DFT results

cubic PdCdSb (space group F$\bar{4}$3m) was studied in DFT-r2SCAN, where its crystallographic density D$_x$ equals 8.60 g/cm3, its formation energy with respect to competing phases equals -30 meV per atom, its cohesive energy E$_c$ equals 2.94 eV/atom and its D(E$_F$) equals 0.34 per eV per atom.
Within DFT-r2SCAN, a (001)-oriented tetragonal ordered Mg$_{1.5}$Hg$_{0.5}$Au surface (space group P4/mmm) is found to have a surface formation energy of 0.77 J/m².
Within DFT-HSE06, spinel MnFe$_2$O$_4$ is found to have a heat of formation of -1.85 eV/atom. Experiment gives it a formation enthalpy of -292.8 kcal/mol (spinel, 298 K, galvanic cell EMF).
triclinic Sr$_{16}$LaSc$_7$W$_8$O$_{48}$ (space group P$\bar{1}$) was studied in r2SCAN+U, where its shear modulus of elasticity equals 67 GPa and its E equals 177 GPa.
Within r2SCAN+rVV10, HgTa2O6 (space group Pbcn) is found to have a magnetization M of 0.00 μ_B/atom.
Within DFT-r2SCAN, a (71$\bar{2}$)-oriented monoclinic Mg$_2$Zn$_3$SeS$_4$ surface (space group Cm) is found to have a surface formation energy of 0.56 J/m².
a (0001)-oriented trigonal Fe$_2$Co$_3$Ga surface (space group P$\bar{3}$m1) was studied in DFT-r2SCAN, where its surface formation energy equals 2.52 J/m².
A neutral Ca vacancy in Ca2Pd4Ge3 (space group Cmce) was studied in DFT-r2SCAN, where its vacancy-induced change in total magnetic moment equals 0.00 μB.
Within DFT-r2SCAN, a (100)-oriented cubic Y$_3$InO surface (space group Pm$\bar{3}$m) is found to have a ΔE$_{ads}$ of undissociated NH$_3$ at the r²SCAN level of -0.89 eV.
tetragonal ScZr$_2$In (space group I4/mmm) was studied in DFT-PBEsol, where its computed VBM–CBM gap equals 0.00 eV.
orthorhombic NaCu$_2$NbS$_4$ (space group Ama2) was studied in DD-r2SCANH with spin-orbit coupling, where its E$_g$^dir − E$_g$ (DD-r2SCANH) equals 0.02 eV.
Within DFT-r2SCAN, InGa12Al3N16 (space group I-43m) is found to have a computed VBM–CBM gap of 2.36 eV.
monoclinic Bi$_5$Ir$_2$O$_{12}$ (space group C2/m) was studied in DFT-r2SCAN, where its shear modulus of elasticity equals 48 GPa and its E equals 128 GPa.
Within DFT-r2SCAN, a (100)-oriented ullmannite-type NiSbSe surface (remark: on (100), N next to Sb, H to Ni) is found to have a r2SCAN NH$_3$* dissociation barrier of 1.77 eV, a kinetic barrier to dissociative adsorption of NH$_3$ gas with the r2SCAN meta-GGA of 1.20 eV, a r2SCAN energy of NH$_3$ fragments coadsorbed on neighboring sites of 0.70 eV and a r2SCAN TS energy for NH$_3$ dissociation relative to the gas-phase molecule and clean surface of 1.201 eV.
NaCrSe2 (space group R-3m) was studied in r2SCAN+rVV10, where its crystallographic density D$_x$ equals 4.74 g/cm3, its formation energy with respect to competing phases equals -100 meV per atom and its cohesive energy E$_c$ equals 3.67 eV/atom.
Within DFT-r2SCAN, the (100) surface of Hg4SeS3 (space group Pmn21) is found to have a surface formation energy of 0.16 J/m².